First-principles data

| Crystal | System | Functional | Remark | Relative contribution of the named vibration to the band [%] |
|---|---|---|---|---|
| α-cristobalite SiO2(101) with 4.9 single silanols per nm² | band of the bend of OH bonded to Si (mixed with the motion of the slab's own bonds; the higher in wavenumber of 2 such; one mode per cell) at the reacting site before the step O-H* + SiH3(NiPr2) → O-SiH3* + HNiPr2, 1.6 nm² cell | r²SCAN+rVV10 | - | 71 |
| β-Si3N4(0001) with 6.0 NH2/nm² and 6.0 NH/nm² | band of the symmetric Mo-Cl stretch of Cl bonded to Mo (one mode per cell) at the reacting site after the step N-H* + MoCl5 → N-MoCl4* + HCl, computational cell 1.5 nm² in area | r²SCAN+rVV10 | the product may have lower forms; less sure, as it couples to atoms that were held | 75 |
| clean (100) face of silicon with p(2×2)-ordered buckled dimers | band of the skeletal bend at N bonded to two C, Hf and Si (mixed with the skeletal bend at Si bonded to N and three Si; Hf-N stretch of N bonded to two C, Hf and Si; one mode per cell) at the reacting site after the step Hf(NEtMe)4 → Hf(NEtMe)3* + NEtMe*, computational cell 1.2 nm² in area | r²SCAN+rVV10 | the product may have lower forms | 28 |